{"formula": "P migration along the Si²⁺–O–Si³⁺ bridge at the Si(001)/SiO₂ interface (model B, across site 24, Si–O–Si bond angle 152°)", "xc": "HSE", "E_f (relative to the atom in c-Si) [eV]": 3.09, "energy difference for the hop (final minus initial) [eV]": 0.120, "E_mig [eV]": 0.81}